Calculated properties

We ran PBEsol on V4Au2CN (P-3m1, #164) and found that its lowest optical phonon frequency at Γ (imaginary shown as negative) is 61.97 cm-1, its phonon-limited basal-plane resistivity at 300 K is 21.15 μΩ-cm, its ρc (phonon-limited, 300 K) is 18.48 μΩ-cm, its electron-phonon coupling constant λ is 0.291 and its average distance an electron travels between collisions at 300 K is 6.535 nm.
When BaRuAs (P4/nmm, #129) is calculated with PET-OMat-S (machine-learned potential), the lowest optical phonon frequency at Γ (imaginary shown as negative) is 60.41 cm-1.
We ran r2SCAN on Cs2CaI4 (I4/mmm, #139) (+1.6% isotropic strain within the (001) plane) and found that its lowest optical phonon frequency at Γ (imaginary shown as negative) is 15.59 cm-1, its average high-frequency dielectric constant is 2.888, its directionally averaged long-wavelength refractive index is 1.700 and its signed birefringence (nε − nω) is -0.006.
When Sc3As2Bi (P-3m1) is calculated with MACE-MPA-0 (machine-learned potential), the lowest optical phonon frequency at Γ (imaginary shown as negative) is 79.63 cm-1.
When CrIrTe (Cmcm, #63) (under +2.4% shear between [010] and [001]) is calculated with r2SCAN+D3(BJ), the lowest optical phonon frequency at Γ (imaginary shown as negative) is 79.09 cm-1.
We ran HSE06 on ScGa2Al2N5 (R3m, #160) (-0.5% isotropic strain within the (0001) plane) and found that its lowest optical phonon frequency at Γ (imaginary shown as negative) is 64.62 cm-1.
We ran r2SCAN on Tl2VF6 (Fm-3m, #225) (+1.6% [111] uniaxial strain, lateral dimensions fixed) (remark: doubtful: the cells may be in different spin or electronic states, so their differences needn't come from the stated change) and found that its lowest optical phonon frequency at Γ (imaginary shown as negative) is -966.4 cm-1.
When SrHe2TiF6 (Fm-3m, #225) is calculated with r2SCAN, the lowest optical phonon frequency at Γ (imaginary shown as negative) is 36.74 cm-1, the average high-frequency dielectric constant is 2.013, the directionally averaged long-wavelength refractive index is 1.419 and the signed birefringence (nε − nω) is 0.000.